Computed values

[Boltzmann equation in r2SCAN+rVV10] MgCdSe2 in P-4m2: share of the lattice thermal conductivity that is tunnelling between modes at 300 K by the Boltzmann equation in r2SCAN = 0.95 %, ratio of the best direction's lattice thermal conductivity to the worst's at 300 K by the Boltzmann equation in r2SCAN = 1.20, lattice thermal conductivity in its worst direction at 300 K by the Boltzmann equation in r2SCAN = 6.00 W/(m K), mean width of the phonons, as a share of their frequency, at 300 K by the Boltzmann equation in r2SCAN = 1.24 %, mean lattice thermal conductivity in r2SCAN with dispersion forces at 300 K = 6.8 W/(m K)
[r²SCAN] Pd5Te6 in C2/m: mean ε2 of the transitions between bands from 800 to 2500 nm = 57.5, mean absorption of a small sphere in water from 700 to 1350 nm = 2.4 μm² per μm³, mean absorption of a small sphere in water from 400 to 700 nm = 33.0 μm² per μm³